DFT results

formula; method; shortest distance across [Å]; interface dipole [eV]
film of Fm3̄m Cu(100) on P2₁/c ZnAs₂(100); r2SCAN+rVV10; 2.38; 0.352
film of P6̄m2 NbN(101̄0) on Fm3̄m Li₂S(110), lattice match 2; r2SCAN+rVV10; 2.12; 0.590
film of P4/mbm Mo₃B₂(110) on Cmc2₁ Si₂N₂O(010); r2SCAN+rVV10; 1.47; -0.0783
P6/mmm YSi2(10-10) on F-43m Li2AgSb(110); r2SCAN+rVV10; 2.52; 0.575
film of Fm3̄m Ir(110) on P3̄m1 SrMg₂Sb₂(101̄1), lattice match 2; r2SCAN+rVV10; 2.56; 1.74
film of Fm3̄m GeTe(100) on Fd3̄m ZnGa₂O₄(100); r2SCAN+rVV10; 1.90; -0.700
film of Pm3̄m NdHg(100) on Ia3̄ Mg₃P₂(100); r2SCAN+rVV10; 2.75; -0.700
film of Fd3̄m YPt₂(100) on P4̄2m AgIn₅Se₈(001); r2SCAN+rVV10; 2.59; -1.76
I4/mmm Gd2BiO2(001) on F-43m Li2AgSb(110); r2SCAN+rVV10; 3.06; -0.176
film of Fd3̄m MgCu₂(100) on Fm3̄m BaO(100); r2SCAN+rVV10; 1.96; 2.24
Pnma Co2Si(101) on I41/amd Mg2NF(101); r2SCAN+rVV10; 1.82; 2.35
film of R3̄m CuGaO₂(011̄2) on Fd3̄m Si(100); r2SCAN+rVV10; 1.73; -0.590